{"compound": "otherwise H-passivated 4H-SiC(0001) surface with bilayer-high steps", "system": "reaction Al(CH3)3(g) → Al(CH3)2* + CH3* (dissociative adsorption; Al(CH3)2 goes to the C atom and CH3 to the Si atom) at an atom of a step's edge and the lower terrace's nearest (bare C and bare Si), 2.62 nm² cell", "method": "r2SCAN+rVV10", "formed Al-C bond length in the final state (FS) [Å]": 2.02, "formed C-Si bond length in the final state (FS) [Å]": 1.89}